First-principles data

Crystal & Case & Theory & Remark & ΔM$_{spin}$ of the FM slab upon adsorption [μB per molecule] \\
\hline
bare Co(0001) & ordered monolayer of the phosphonic acid C4H11O3P (R-PO(OH)2 → RPO3H* + ½ H2, R = butyl), 3.81 molecules per nm², 1 per cell & BEEF-vdW on rev-vdW-DF2 geometries & not checked against measurements; uncertain by about 0.2 μB & 0.1 \\